Calculated properties

[r2SCAN meta-GGA] tetragonal TlBiO4 in I4_1md, tetragonal: magnetic moment = 0.00 μB per atom
[r2SCAN meta-GGA] triclinic diiron nitride in P-1, triclinic: magnetic moment = 1.05 μB per atom; vs experimental value: Fe2N (ζ, Pbcn): saturation moment per atom = 0.033 μB (0 K)
[r2SCAN meta-GGA] monoclinic Y4CoSi2 in Pm, monoclinic: magnetic moment = 0.00 μB per atom
[HSEsol] cubic ZnSb2Te4 in Fd-3m, cubic: magnetic moment = 0.00 μB per atom